Within DD-PBE0 on HSE06 geometries, Al on Hf's site next to N on O's site in monoclinic HfO2 [P21/c] (charge +3, spin 1/2, on the O site with 3 Hf at a mean 2.08 Å, about C1 symmetry, nucleus: Hf with 7 O at 2.02 to 2.38 Å, 3.36 Å from the atom with the most spin) (remark: the isotropic part lacks core polarization) is found to have an A_iso(¹⁷⁷Hf) of 6.76 MHz and a ¹⁷⁷Hf anisotropic hyperfine parameter b (A∥ = a + 2b) of 0.86 MHz.